DFT results

When the reaction O-H* + Ru(EtCp)2 → O-Ru(EtCp)* + EtCpH (Ru(EtCp)2 = bis(ethylcyclopentadienyl)ruthenium) at a full inhibitor layer of CF3COOH (bound by CF3COOH + OH* → C2O2F3* + H2O; 3.4 per nm²) on OH-terminated amorphous SiO2 (4.1 OH nm⁻²) (1.45 nm² cell) is calculated with r2SCAN+rVV10 (remark: not checked against measurements; a higher saddle may lie on the way; crowded by its periodic images; from a constrained structure, not a true saddle; one patch of a glass that a learned potential made; the slab has a lower form), the activation barrier relative to the adsorbed state is 3.37 eV.